crystal	space group	system	method	effective mass of electrons [m0]
tetragonal ZrO2	-	-4.5% isotropic strain within the (100) plane	DFT (PBE)	0.77
K3SbS4	I-43m	-	DFT (PBEsol)	0.51
SiGeP2O	P2_1	+1.5% isotropic strain within the (010) plane	DFT (PBEsol)	0.40
Sc2InAlO6	R3	-	DFT (PBE)	0.46
W2S3Te	P3m1	-	DFT-LDA	0.43
Pb3ZrTi2O9	P4mm	-	DFT (PBEsol)	0.80
KLaZr2O6	P4/mmm	-	DFT (PBEsol)	0.56
Li2TaNbO6	R-3	-	DFT (PBEsol)	0.61